α-Al2O3 (R-3c), point defect H_i, charge 0, spin 1/2, about S6 symmetry, nucleus: Al with 6 O at 1.85 to 1.98 Å, 2.77 Å from the atom with the most spin, mean of 6 alike; PBEsol on HSE06 geometries (remark: this charge is never the stable one); e²qQ/h of ²⁷Al: 1.64 MHz; site spin magnetisation (Voronoi-cell integration): 0.000 electrons
wurtzite AlN (P63mc), Ge on Al's site, charge 0, spin 1/2, about Cs symmetry, nucleus: Al with 4 N at 1.89 to 1.91 Å, 2.94 Å from the atom with the most spin, mean of 2 alike; DD-PBE0 on HSE06 geometries (remark: this charge is never the stable one); e²qQ/h of ²⁷Al: -1.86 MHz; site spin magnetisation (Voronoi-cell integration): 0.027 electrons
c-Si, Al_Si-O_i, charge 0, spin 1/2, about Cs symmetry, nucleus: Al with 1 O at 1.69 Å and 3 Si at 2.39 to 2.55 Å, part of the defect, 2.55 Å from the atom with the most spin; r2SCAN on HSE06 geometries (remark: this charge is never the stable one; probably depends on the cell's size; sensitive to the k-mesh); e²qQ/h of ²⁷Al: 12.7 MHz; site spin magnetisation (Voronoi-cell integration): 0.091 electrons